DFT results

RPBE+D4 run on diffusion of the interstitial H along the coincidence interface of Pnma NiSi(010) with two sheets of graphene, surface cell ratio 4:21, relative rotation 12.6°, residual graphene strain 2.4% / 1% (remark: the same calculation in r2SCAN missed its lab check; an idealized interface) finished: segregation energy relative to the same defect in bulk NiSi (negative = favourable) = -1.37 eV
DFT (r2SCAN) run on diffusion of the pair of substitutional Mo and a vacancy on Si sites along the (110) twin boundary in MnP-type NiSi (remark: not checked against measurements) finished: segregation energy relative to the same defect in bulk NiSi (negative = favourable) = -1.92 eV